Simulation summary

Ti_i diffusion in zinc-blende indium monophosphide (path: the lowest for long-range travel, charge +4) was studied in DFT (PBEsol), where its diffusion barrier equals 2.10 eV.
Within PBEsol ΔSCF on r2SCAN+rVV10 geometries, a Si atom (in F3Si; bonded to 3 F, and to O of the surface) of reacted SiF4 (split into F3Si (on O) and F (on In)) on (111)-oriented bixbyite In2O3 with a bare surface (surface coverage 0.56 nm⁻²) (remark: its lab check passed, but had no case like this; other products may be lower) is found to have a Si 2p3/2 BE (vs. E_vac of the adsorbate-free surface, one-point calibration to experiment) of 108.68 eV.
A Cl atom (bonded to W, and to Si of the surface; one of 2 alike) of intact adsorbed WCl5 on bare NiSi(010), in the setting Pnma, whose b is the shortest axis (coverage 0.89 per nm²) was studied in PBEsol ΔSCF on r2SCAN+rVV10 geometries (remark: not checked against measurements; the thin slab distorts; the surface is metastable, as it has a lower form; at best metastable, as a reacted form is lower), where its Cl 2p3/2 BE shift (after adding the work function of the surface without adsorbates, reference: Cl attached to H in HCl vapor) equals -3.49 eV.
Within DFT (r2SCAN), one nitrogen atom introduced into the amorphous W2C structure (in one cell, at the highest saddle of the easiest endless path, with nearby atoms W 2.04, W 2.05, W 2.07, W 2.32, W 2.37, W 2.56 Å away, without zero-point energy) (remark: not checked against measurements; a most stable site has a host atom moved to another place, and a lower one may have been missed; for H in metallic glasses such barriers are mostly above the measured ones; a learned potential made the glass) is found to have an energy barrier to diffusion E_diff of 3.05 eV.
Nb interstitial inside the layer of free-standing monolayer 2H-WSe2 was studied in dielectric-dependent range-separated hybrid r2SCAN (remark: the same atoms are lower as another defect; such values missed their lab check), where its E(+/0) - E_VBM equals 1.33 eV, its E_CBM - E(+/0) equals 1.25 eV, its ε(+1/0) − E_vac equals -4.44 eV, its E(0/-) - E_VBM equals 1.93 eV, its E_CBM - E(0/-) equals 0.65 eV and its ε(0/-1) − E_vac equals -3.84 eV.
Within r2SCAN+rVV10//rev-vdW-DF2, AlI3(ads) on Al3Ti(110) (Al-term., 3.6 N(CH3)2/nm² preadsorbed) (A = 1.4 nm²) (remark: the same calculation in rev-vdW-DF2 missed its lab check on clean surfaces; the layer rearranges into a higher form than its reference, and a lower one may exist; an adsorbed state may be short-lived; it may split as it lands) is found to have a ΔE_ads relative to the clean surface (positive = weaker adsorption) of 0.88 eV.
interstitial H near the interface of SiO2 on 4H-SiC(1-100) (5.6 Å into the amorphous SiO2 from interface 2, bonded to 1 O at charge +1, bonded to 1 O at charge -1, Fermi level at the VBM of 4H-SiC, against H2 molecules) was studied in DFT (r2SCAN) (remark: one site in one model; includes a wider rearrangement of the stack; its rebonding leaves an atom further out short of a bond; involves a charge that breaks a bond of the interface's own; the H stays a proton, with its electrons on the stack's own atoms; not converged with the cell's size; its depth differs with its charge; not checked against measurements), where its defect formation energy in charge state -1 equals 1.32 eV.
Within r2SCAN+rVV10//rev-vdW-DF2, the step H2O* → OH* + H* on DMPD-precovered Ru(10-15) (1.2 DMPD/nm²) (1.69 nm² cell, dmpd: 2,4-dimethylpentadienyl) (remark: the same calculation in rev-vdW-DF2 missed its lab check on clean surfaces' barriers; any barrier to entering the layer is left out) is found to have an E_TS relative to the gas-phase reactant of -0.35 eV.
Within r2SCAN+rVV10, a wurtzite Al0.67Sc0.33N(0001) film sandwiched between Ti-terminated TiN(111) electrodes under short-circuit conditions (8 cation planes thick, ordered alloy with zigzag chains of the rarer cation, rock-salt TiN strained to fit the film, abrupt single-domain model, with 1 N removed and 1 O added for each outermost cation at its top interface, polarized away from the top interface, at the interface that the polarization points away from) (remark: not checked against measurements; the electrode is strained by up to 5.6%) is found to have an interfacial O–Ti contact density (O in the film, Ti in the electrode) of 18.1 per nm², a minimum d(O–Ti) across the interface (film O, electrode Ti) of 2.03 angstrom, an average length of interfacial contacts between O atoms of the film and Ti atoms of the electrode of 2.26 angstrom, an interfacial Sc–Ti contact density (Sc in the film, Ti in the electrode) of 18.1 per nm², a minimum d(Sc–Ti) across the interface (film Sc, electrode Ti) of 2.73 angstrom and an average length of interfacial contacts between Sc atoms of the film and Ti atoms of the electrode of 3.42 angstrom.
Within rev-vdW-DF2//r2SCAN+rVV10, the reaction BH3(g) + Cl* → BH2* + HCl(g) (exchange with a surface group; the two bonds swap partners) at a surface Sn atom next to Ge on chlorine-covered germanium (001) 2×1 surface (surface supercell of 2.56 nm²) (remark: not checked against measurements) is found to have an E_ads of the unreacted molecule (negative = bound) of -0.45 eV and an energy change on going from the separated reactants to the separated products of 0.15 eV.
Within ωB97X-D3(BJ), the gas-phase protolysis IrCl(CO)3 + HN(CH3)2 → Ir(N(CH3)2)(CO)3 + HCl is found to have an Ir–Cl interatomic distance for the bond that reacts in the first reactant of 2.33 angstrom, an Ir-Cl Mayer BO (reacting bond, reactant 1) of 0.75, a Hirshfeld charge q_Ir in reactant 1 of 0.00 e, a r(H-N) for the reacting bond of reactant 2 of 1.01 angstrom and a Mayer bond order of the reacting H-N bond in the second reactant of 0.98.
nitrogen interstitial in the subsurface region of NiAl(100) (Al-terminated) (energetically most favourable site up to 2.15 Å into the slab, at 1.5 N atoms per square nanometre) was studied in rev-vdW-DF2, where its smallest of the three nitrogen vibration frequencies in the rigid-lattice approximation equals 494 cm⁻¹, its second lowest of the three N normal-mode frequencies in a rigid host equals 523 cm⁻¹ and its largest of the three nitrogen vibration frequencies in the rigid-lattice approximation equals 531 cm⁻¹.
the reaction Mo(CH2CHCHCH2)(CH2CHCCH2)* → Mo(CH2CHCHCH2)* + CH2CHCCH2* on Mo(110) precovered with 8.0 O per nm² (1.12 nm² cell) was studied in rev-vdW-DF2 (remark: this method missed its lab check on clean surfaces' barriers; the layer rearranges into a higher form than its reference, and a lower one may exist; the clean surface was searched harder than the layer; DFT didn't follow the whole path; it binds differently on the clean surface), where its transition-state destabilization relative to the clean surface, both energies referenced to the gas (positive = less stable) equals 2.66 eV.
Within a mean-field microkinetic model on rev-vdW-DF2 (worse than guessing on published processes), thermal ALD of Ni on Ni(111) from Ni(acac)2, then H2 (doses: 10 Pa for 2 s then 100 Pa for 10 s, with 5 s purges, acac: acetylacetonate) (remark: this model missed its lab check; may miss an oxide, with no Hubbard U; the model has no sink for the precursor's carbon, so any that stays limits growth; no sign that the precursor is stable; the precursor may go on decomposing, so the real window may end far lower; the film may be impure) is found to have an upper edge of the ALD window within the scanned range of 50 to 400 °C of 400 °C.
Sb on La's site in hexagonal La2O3 (P-3m1) (net spin 1 μB at charge -1 and 0 μB at charge -2, in a metastable form at charge -1) was studied in hybrid DFT (HSE06) (remark: one charge is never the lowest (negative U); the host also self-traps holes; such energies were too low in their lab check), where its vertical emission energy for radiative hole capture at charge state -2 equals 2.22 eV and its vertical hole photoionization energy of the defect in charge state -1 equals 4.29 eV.
Within r2SCAN+rVV10, the reaction N-H* + N-B(NH2)2* → (N)2B(NH2)* + NH3 (condensation; following N-H* + BCl3 → N-BCl2* + HCl and then N-BCl2* + NH3 → N-BCl(NH2)* + HCl and then N-BCl(NH2)* + NH3 → N-B(NH2)2* + HCl; the grafted B is bonded to one NH of the surface) on β-Si3N4(0001) surface with 6.0 NH2/nm² and 6.0 NH/nm² (simulation cell of area 1.50 nm²) (remark: the saddle covers only part of the step) is found to have a ZPE correction to E_a of 0.04 eV.
Within ωB97M-V//ωB97X-D3(BJ), the gas-phase protolysis TaH3Cp2 + CH3CH2OH → TaH2(CH3CH2O)Cp2 + H2 (remark: this method missed its lab check on transition metals' reaction enthalpies) is found to have a heat of reaction ΔH at 298 K of -19.6 kJ mol⁻¹, a reaction Gibbs free energy (T = 100 °C, p = 1 bar) of -2.2 kJ mol⁻¹, a reaction Gibbs free energy (T = 200 °C, p = 1 bar) of 2.9 kJ mol⁻¹, a reaction Gibbs free energy (T = 300 °C, p = 1 bar) of 7.7 kJ mol⁻¹ and a reaction Gibbs free energy (T = 400 °C, p = 1 bar) of 12.4 kJ mol⁻¹.
(100) cleavage with Ru replacing Ti atoms at the fracture plane in cubic titanium(III) nitride (TiN) (Fm-3m) (Ru at 2.79 atoms per nm² = 1 per 4 primitive cells of the plane, no net charge, fracture between atomic planes spaced 2.12 Å, Ti+N-terminated on both sides) was studied in r2SCAN+rVV10 on r2SCAN geometries (remark: not checked against measurements), where its rigid ΔW_sep per Ru atom (doped minus pure crystal) equals -0.73 eV, its σ_max of the rigid traction–separation curve (estimated at the r²SCAN peak position) equals 32.6 GPa and its relative shift of the maximum traction from the pure-crystal value, estimated at the opening of maximum traction in r2SCAN equals -3.9 %.
Within ωB97M-V/SMD//B3LYP-D4, Si–Si bond scission by aqueous HF2⁻ in Si(OH)3-Si(GeH3)3 (SiGe cluster model) (plus 3 explicit H2O, etchant conc. 1 M, proceeding associatively) (remark: this method missed its lab check) is found to have a complexation free energy at 25 °C (reactant complex minus separated reactants) of 9.5 kJ mol⁻¹, a relative Gibbs energy of TS1 (Si-F formation, 25 °C, separated reactants taken as zero) of 48.9 kJ mol⁻¹, a free-energy difference at 25 °C (first intermediate, an adduct, minus separated reactants) of 20.5 kJ mol⁻¹, a ΔG(IM2) relative to isolated reactants (bond cleaved, new group on central atom, T = 25 °C) of 4.4 kJ mol⁻¹, a relative free energy of TS3 (2 H transfers, 25 °C, isolated reactants = 0) of 28.6 kJ mol⁻¹ and a Gibbs energy ΔG of the post-reactive complex relative to the reactants at infinite separation (25 °C) of -94.1 kJ mol⁻¹.
An O atom (bonded to 1 In and 3 Zn; 3.16 Å from the defect) at an O vacancy (charge +2; the missing O was bonded to 5 Zn; nearest metals Zn at 2.0 Å, Zn at 2.1 Å, Zn at 2.1 Å, Zn at 2.5 Å and Zn at 2.5 Å) in amorphous oxide of In and Zn in the atomic ratio 1:2 was studied in LAK on r2SCAN geometries (remark: such values missed their lab check; a learned potential made the glass; includes a lasting rearrangement of the glass), where its ¹⁷O quadrupolar coupling constant C_Q equals 2.21 MHz.
CHCCHCO adsorbed on Al/Ru-terminated RuAl(110) was studied in detailed balance with unit sticking on RPBE//rev-vdW-DF2 (remark: the same calculation in rev-vdW-DF2 missed its lab check on binding energies), where its log10 of the desorption rate constant in s⁻¹ at 200 °C equals -10.4, its log10 of the desorption rate constant in s⁻¹ at 300 °C equals -5.1 and its log10 of the desorption rate constant in s⁻¹ at 400 °C equals -1.4.
the gas-phase oxidative addition RhCp(CO) + HF → RhHCpF(CO) was studied in ωB97X-D3(BJ), where its entropy change from separated reactants to the transition state on the singlet potential energy surface at 298 K and 1 bar equals -143.8 J/(mol K) and its ΔE_ZPE (singlet TS minus separated reactants) equals 0.9 kJ mol⁻¹.
a Si vacancy near the interface of Si4O5N2 on Si(001) (1.0 Å into the Si from interface 1, at a site bonded to 1 O + 3 Si) was studied in DFT (r2SCAN) (remark: one site in one model; one charge is only metastable; its rebonding leaves an atom further out short of a bond; the same calculation in HSE06 missed its lab check), where its ε(+2/+1) − E_VBM, Si equals -0.28 eV.
An H atom (neighbours Ga at 1.58 Å (which has 3 O); nearest O at 2.79 and 2.84 Å) at an O vacancy holding one H (charge 0; as H on metal; the missing O was bonded to 3 Ga; nearest metals Ga at 2.2 Å, Ga at 2.3 Å, Ga at 2.4 Å, Ga at 2.7 Å and Zn at 3.0 Å) in amorphous oxide of Ga and Zn in the atomic ratio 2:1 was studied in HSE06 on r2SCAN geometries (remark: not checked against measurements; a learned potential made the glass; this form is never the stable one in HSE06), where its isotropic part of the ¹H hyperfine tensor equals 30.2 MHz, its ¹H HFCC (smallest-magnitude principal component) equals 26.7 MHz, its ¹H hyperfine coupling tensor principal component (intermediate in magnitude) equals 28.4 MHz and its principal ¹H hyperfine coupling constant of greatest magnitude equals 35.5 MHz.
The band of the O-H stretch of OH bonded to Hf (the higher in wavenumber of 2 such; one mode per cell) at the reacting site before the step O-HfCl(OH)2* + H2O → O-Hf(OH)3* + HCl (earlier: HfCl4 binds at O-H and loses Cl as HCl, then H2O replaces the grafted group's Cl with OH, releasing HCl (twice)) on hydroxylated α-cristobalite SiO2(101) (single silanols, 4.9 OH/nm²) (simulation cell of 1.6 nm²) was studied in DFT (PBEsol) (remark: not checked against measurements), where its IR intensity per cell with the field normal to the surface equals 7.4 km/mol.
A complex of substitutional Bi and substitutional Te in diamond cubic elemental silicon (charge 0, spin 1/2, about C3v symmetry, nucleus: Si with 3 Si at 2.33 to 2.34 Å and 1 Te at 2.58 Å, with the most spin, mean of 3 alike) was studied in PBEsol on HSE06 geometries (remark: probably depends on the cell's size), where its Voronoi atomic spin population ρ equals 0.070 electrons.
Within rev-vdW-DF2, the decomposition of ScCl3* to ScCl2* and Cl* on the Sc/Si-terminated (010) surface of ScSi indexed with c < a < b is found to have a length of the breaking Sc-Cl bond in the transition state of 3.71 angstrom, a ν‡ (magnitude of the imaginary frequency, fixed slab) of 75 cm⁻¹, a Q_ads^TS (Bader, net) of -1.05 e and a ZPE correction to the forward barrier of -0.02 eV.
Within transition-state theory on HSE06-D3(BJ)//r2SCAN+rVV10, the reaction O-H* + O-ZrCl3* → (O)2ZrCl2* + HCl (later ligand exchange; following O-H* + ZrCl4 → O-ZrCl3* + HCl; the grafted Zr is bonded to two O and one OH of the surface) on hydroxylated HfO2(-111) of the monoclinic phase, with 2.3 terminal and 2.3 bridging OH groups per nm² (simulation cell of area 1.31 nm²) (remark: r2SCAN+rVV10 missed its lab check on barriers; a lower path may exist; the products lie above the transition state) is found to have a log₁₀[k(100 °C)/s⁻¹] for the barrier-crossing step of -8.0, a log₁₀[k(200 °C)/s⁻¹] for the barrier-crossing step of -3.5, a log₁₀[k(300 °C)/s⁻¹] for the barrier-crossing step of -0.5 and a log₁₀[k(400 °C)/s⁻¹] for the barrier-crossing step of 1.6.
A complex of an Al-for-Ga substitution and a Fe-for-Ga substitution in wurtzite gallium mononitride (spin magnetic moments of 5 and 4 μB in charge states 0 and -1, respectively) was studied in DD-r2SCAN, where its configuration-coordinate difference ΔQ between the q = 0 and q = -1 equilibrium geometries equals 0.92 amu^½ Å and its maximum displacement of any atom between the q = 0 and q = -1 geometries equals 0.09 angstrom.
Within B3LYP-D4/C-PCM, the second transition state in the aqueous cleavage of the In-O bond of InCl2(H2O)-OIn(OH)2(H2O) (a cluster model of In2O3) by H3PO4 (3 further explicit waters, etchant at 1 mol/L, a path on which the metal first binds the new group; at this point: In-O breaks and H transfer) is found to have a distance between the central In and the leaving O of 2.565 angstrom and an imaginary frequency magnitude of 537 cm⁻¹.
Ordered C-for-Al substitution (1 per 8 Al sites) in aluminium nitride (AlN) (P6_3mc) (wurtzite-type Al7CN8, charge-neutral Cm cell, (10-10)[-12-10] shear with the remaining stresses relaxed to zero) was studied in RPBE (remark: the cell distorts with no load, and only one orientation of that was followed), where its true shear stress at a shear strain of 1.4% equals 1.33 GPa, its true shear stress at a shear strain of 3.5% equals 3.29 GPa, its true shear stress at a shear strain of 7% equals 6.35 GPa, its true shear stress at a shear strain of 10.5% equals 9.02 GPa, its true shear stress at a shear strain of 14% equals 11.1 GPa and its true shear stress at a shear strain of 17.5% equals 12.5 GPa.
gaseous W(CO)4(PMe3) (name: tetracarbonyl(trimethylphosphine)tungsten) was studied in binary-encounter-Bethe (BEB) theory on Hartree-Fock orbitals with an ωB97M-V threshold (remark: not checked against measurements), where its electron-impact total ionization cross section (TICS) at 8 eV equals 0.402 Å², its electron-impact total ionization cross section (TICS) at 10 eV equals 1.82 Å², its electron-impact total ionization cross section (TICS) at 12 eV equals 3.15 Å², its electron-impact total ionization cross section (TICS) at 15 eV equals 5.15 Å², its electron-impact total ionization cross section (TICS) at 20 eV equals 10.0 Å² and its electron-impact total ionization cross section (TICS) at 30 eV equals 18.6 Å².